- S at the Σ5 (210)[001] symmetric tilt grain boundary in fcc Rh, 1.24 solute atoms per nm²: RPBE (remark: the same calculation in r2SCAN missed its lab check) segregation energy at the most stable site, relative to the most stable site in bulk Rh (negative = bound) -1.66 eV